Computed values

Calculations on the point defect Cᵢ in ordered Mg₀.₅Cd₀.₅GeAs₂ (space group I4̄) with the study of a defect (r²SCAN+rVV10, against HSE06's band edges) yield a defect formation energy (DFE) with E_F at the center of the band gap, under defect-favoring growth conditions of 4.44 eV and an interstitial E_f at E_F = E_g/2 (elemental chemical potential) of 4.44 eV. Calculations on the point defect Nᵢ in ordered CuAlSe₁.₅S₀.₅ (space group C2) with the study of a defect (r²SCAN, against HSE06's band edges) yield a defect formation energy (DFE) with E_F at the center of the band gap, under defect-favoring growth conditions of 2.89 eV and an interstitial E_f at E_F = E_g/2 (elemental chemical potential) of 1.86 eV. With the study of a defect (r²SCAN+rVV10, against HSE06's band edges), we obtain for the point defect Bi_{Sn} in 4H-SnS₂ a defect formation energy (DFE) with E_F at the center of the band gap, under defect-favoring growth conditions of 1.08 eV. Calculations on the point defect Mg_{Al} in AgMg₂AlTe₄ (space group I4̄2m) with the study of a defect (r²SCAN+rVV10, against HSE06's band edges) yield a defect formation energy (DFE) with E_F at the center of the band gap, under defect-favoring growth conditions of 0.13 eV. With the study of a defect (r²SCAN+rVV10, against HSE06's band edges), we obtain for the point defect Hᵢ in Sc₂CF₂ (space group P3̄m1) a defect formation energy (DFE) with E_F at the center of the band gap, under defect-favoring growth conditions of 0.86 eV. With the study of a defect (r²SCAN, against HSE06's band edges), we obtain for the point defect Fᵢ in Ag₆SiO₄(SO₄) (space group I4₁/amd) a defect formation energy (DFE) with E_F at the center of the band gap, under defect-favoring growth conditions of 1.62 eV and an interstitial E_f at E_F = E_g/2 (elemental chemical potential) of -0.90 eV. With the study of a defect (r²SCAN+rVV10, against HSE06's band edges), we obtain for the point defect Sr_{Ac} in AcH₂I (space group P3̄m1) a defect formation energy (DFE) with E_F at the center of the band gap, under defect-favoring growth conditions of 1.76 eV. Calculations on the point defect Co_{Ag} in Ag₂HgGeSe₃S (space group Cm) with the study of a defect (r²SCAN+rVV10, against HSE06's band edges) yield a defect formation energy (DFE) with E_F at the center of the band gap, under defect-favoring growth conditions of 0.36 eV.